Simulation summary

Task: estimate the r2SCAN shifted to the HSE06 gap result for KCO$_{2}$N$_{3}$ (P2$_{1}$/c, monoclinic).
Answer: long-wavelength refractive index 1.69, high-frequency relative permittivity 2.84, 589 nm refractive index 1.73, long-wavelength birefringence 0.458, optical birefringence at 589 nm 0.504 and Abbe number 23

Q: What does r2SCAN shifted to the HSE06 gap give for ordered Na$_{0.5}$Li$_{1.5}$PaSe$_{3}$ (C2/m, monoclinic)?
A: The long-wavelength refractive index is 2.36, the high-frequency relative permittivity is 5.58, the 589 nm refractive index is 2.56, the long-wavelength birefringence is 0.141, the optical birefringence at 589 nm is 0.316 and the threshold energy for direct absorption of 1 per micrometer is 1.99 eV.

Q: What does r2SCAN+rVV10 shifted to the HSE06 gap give for SbF5 (C2/c)?
A: The long-wavelength refractive index is 1.49, the high-frequency relative permittivity is 2.22, the 589 nm refractive index is 1.50, the long-wavelength birefringence is 0.027, the optical birefringence at 589 nm is 0.029 and the Abbe number is 72.

Q: What does r2SCAN+rVV10 shifted to the HSE06 gap give for C$_{14}$H$_{21}$NO (P2$_{1}$, monoclinic)?
A: The long-wavelength refractive index is 1.65, the high-frequency relative permittivity is 2.73, the 589 nm refractive index is 1.67, the long-wavelength birefringence is 0.036, the optical birefringence at 589 nm is 0.037 and the Abbe number is 41.

Q: What does r2SCAN+U shifted to the HSE06 gap give for ReO3-type FeF$_{3}$ (Pm$\bar{3}$m, cubic)?
A: The long-wavelength refractive index is 1.53, the high-frequency relative permittivity is 2.35, the 589 nm refractive index is 1.56, the Abbe number is 32, the threshold energy for direct absorption of 1 per micrometer is 5.58 eV and the calculated onset energy in excess of the band gap E$_{g}$ is 0.00 eV.
As measured, FeF3 (rhombohedral, R-3c) has a refractive index of 1.54 (single crystal, at 525 nm).

Q: What does r2SCAN shifted to the HSE06 gap give for ordered YAgSe$_{0.5}$S$_{1.5}$ (Cm, monoclinic)?
A: The long-wavelength refractive index is 2.61, the high-frequency relative permittivity is 6.83, the 589 nm refractive index is 2.84, the long-wavelength birefringence is 0.096, the optical birefringence at 589 nm is 0.089 and the threshold energy for direct absorption of 1 per micrometer is 2.62 eV.

Task: estimate the r2SCAN+rVV10 shifted to the HSE06 gap result for C24H28N4O4 (P-1).
Answer: long-wavelength refractive index 1.77, high-frequency relative permittivity 3.15, 589 nm refractive index 1.83, long-wavelength birefringence 0.350, optical birefringence at 589 nm 0.416 and Abbe number 17

Task: estimate the r2SCAN shifted to the HSE06 gap result for IrLaSbO$_{6}$ (P312, trigonal).
Answer: long-wavelength refractive index 2.25, high-frequency relative permittivity 5.07, 589 nm refractive index 2.24, long-wavelength birefringence 0.335, optical birefringence at 589 nm 1.366 and threshold energy for direct absorption of 1 per micrometer 1.67 eV

Q: What does r2SCAN+rVV10 shifted to the HSE06 gap give for ordered SrTe$_{0.5}$S$_{0.5}$ (P6$_{3}$/mmc, hexagonal)?
A: The long-wavelength refractive index is 2.23, the high-frequency relative permittivity is 4.98, the 589 nm refractive index is 2.37, the long-wavelength birefringence is 0.022, the optical birefringence at 589 nm is 0.009 and the threshold energy for direct absorption of 1 per micrometer is 3.08 eV.

Task: estimate the r2SCAN shifted to the HSE06 gap result for sodium silver neptunium sulfide (Na$_{2}$Ag$_{2}$NpS$_{4}$) (C2/m, monoclinic).
Answer: long-wavelength refractive index 2.39, high-frequency relative permittivity 5.71, 589 nm refractive index 2.62, long-wavelength birefringence 0.270, optical birefringence at 589 nm 0.447 and threshold energy for direct absorption of 1 per micrometer 2.34 eV

Q: What does r2SCAN shifted to the HSE06 gap give for bismuth vanadium oxide (Bi$_{25}$VO$_{40}$) (C2, monoclinic)?
A: The long-wavelength refractive index is 2.36, the high-frequency relative permittivity is 5.55, the 589 nm refractive index is 2.47, the long-wavelength birefringence is 0.003, the optical birefringence at 589 nm is 0.004 and the Abbe number is 16.

Task: estimate the r2SCAN+rVV10 shifted to the HSE06 gap result for platinum tin sulfide (PtSnS$_{4}$) (P2/m, monoclinic).
Answer: long-wavelength refractive index 3.06, high-frequency relative permittivity 9.39, 589 nm refractive index 3.61, long-wavelength birefringence 0.337, optical birefringence at 589 nm 0.436 and threshold energy for direct absorption of 1 per micrometer 2.21 eV

Task: estimate the r2SCAN+U shifted to the HSE06 gap result for calcium cobalt fluoride (CaCoF$_{5}$) (C2/c, monoclinic).
Answer: long-wavelength refractive index 1.50, high-frequency relative permittivity 2.26, 589 nm refractive index 1.52, long-wavelength birefringence 0.095, optical birefringence at 589 nm 0.109 and Abbe number 35

Task: estimate the r2SCAN shifted to the HSE06 gap + SOC result for Pb$_{2}$KSbCl$_{8}$ (P2/m, monoclinic).
Answer: long-wavelength refractive index 2.04, high-frequency relative permittivity 4.18, 589 nm refractive index 2.17, long-wavelength birefringence 0.058, optical birefringence at 589 nm 0.072 and Abbe number 9.6

Q: What does r2SCAN+rVV10 shifted to the HSE06 gap give for Ti(N3)Cl3 (P-1)?
A: The long-wavelength refractive index is 2.06, the high-frequency relative permittivity is 4.26, the 589 nm refractive index is 2.18, the long-wavelength birefringence is 0.419, the optical birefringence at 589 nm is 0.478 and the Abbe number is 12.

Q: What does r2SCAN+U+rVV10 shifted to the HSE06 gap give for CoO2 (C2/m)?
A: The long-wavelength refractive index is 2.83, the high-frequency relative permittivity is 8.02, the 589 nm refractive index is 3.17, the long-wavelength birefringence is 0.695, the optical birefringence at 589 nm is 0.879 and the threshold energy for direct absorption of 1 per micrometer is 2.84 eV.